DFT results

1. cubic Mg3 N1 Y3 (space group Fd-3m, #227): r2SCAN meta-GGA elastic shear modulus 41.6 GPa, Young modulus 103 GPa, transverse contraction ratio 0.23, density 3.73 g/cc, B 63.9 GPa, elastic anisotropy index Aᵁ 0.18
2. orthorhombic Pd2 Sr1 Zn5 (space group Immm, #71): r2SCAN meta-GGA volume-normalised absorption cross-section of a small spherical particle in water over 400–700 nm 25 μm²/μm³, volume-normalised absorption cross-section of a small spherical particle in water over 700–1350 nm 2.5 μm²/μm³
3. rhombohedral Ce1 Cs2 Cu3 F12 (space group R-3m, #166): HSE06 hybrid DFT highest Cu on-site moment magnitude within atom-centered spheres 0.83 μ_B
4. monoclinic Co3 F8 Tl2 (space group C2/m, #12): r2SCAN+U+rVV10 nearest-neighbour Co–F distance 2.02 Å, nearest-neighbour Tl–F distance 2.53 Å
5. RbNpVO6 (space group C2): r2SCAN+U V 3d electron count per atom (filled states) 2.9, normalized first moment of the occupied V 3d projected density of states about the VBM -3.25 eV, O 2p electron count per atom (filled states) 4.6, normalized first moment of the occupied O 2p projected density of states about the VBM -2.35 eV
6. tetragonal Ca1 Ir1 O6 Sr2 (space group I4/m, #87), 193Ir Mössbauer effect: r2SCAN meta-GGA isomeric shift of iridium referred to Ir metal 1.07 mm/s
7. monoclinic As4 Na2 Ra1 (space group C2/c, #15): r2SCAN+rVV10 calculated energy band gap 0.25 eV
8. monoclinic Ag5 Cu2 (space group C2/m, #12): r2SCAN meta-GGA mean Bader atomic volume of copper 12.5 Å3, mean Bader atomic volume of silver 16.9 Å3